Simulation summary

At the r2SCAN+U level, tavorite LiFeSO4F shows a volume of 11.4 Å³ per atom.

At the r2SCAN level, ThNb4C4 in I4/m shows a density of 8.57 g/cm³, an energy above competing phases of -3 meV/atom, a cohesive energy of 7.54 eV/atom and a states at Fermi level of 0.45 per eV per atom.

At the r2SCAN level, RuCeTe in F-43m shows an energy of formation of -0.81 eV per atom.

According to r2SCAN, BiRhTb in P-62m has a density of 11.71 g/cm³, an energy above competing phases of -17 meV/atom and a states at Fermi level of 0.49 per eV per atom.

According to PBE, OsCeSi3 in I4mm has a bulk modulus of 126 GPa.

According to r2SCAN+rVV10, TcReTe4 in P-1 has an energy of formation of -0.21 eV per atom.

According to rev-vdW-DF2, RbAsSeS in Cm has a density of 3.69 g/cm³.

At the PBE level, V2NdBaO6 in Fm-3m (spin-restricted) shows a shear modulus of 97 GPa and a Young's modulus of 247 GPa.

According to r2SCAN, ordered Cs0.5Na0.5TaO3 in Fm-3m has a net moment of 0.00 μB per atom.

At the HSE06+D3 level, CdAsO2Cl in P2_1 shows a net moment of 0.00 μB per atom.

According to r2SCAN+rVV10, Pb2BaCl6 in P3 has a volume of 26.4 Å³ per atom.

According to r2SCAN, Cd3Pd2PrCa4 in P4/mmm (remark: 4f moments left out; the magnetic order is undecided) has a largest atomic moment of 0.18 μB, a magnetisation of 0.01 T, a size of the spin polarisation at Fermi level of 0.0 % and a lead of parallel spins over the best other order of -2 meV per magnetic atom.